Simulation summary

Task: estimate the PBE result for SiGe$_3$N$_4$O$_2$ (space group P1) (remark: doubtful: it includes the strain energy of another functional's geometry).
Answer: mixing energy relative to Si$_2$N$_2$O and Ge$_2$N$_2$O in the Cmc21 structure 2.844 meV/atom

Task: estimate the PBE result for SiGeN$_2$O (space group P2$_1$).
Answer: mixing energy relative to Si$_2$N$_2$O and Ge$_2$N$_2$O in the Cmc21 structure 3.386 meV/atom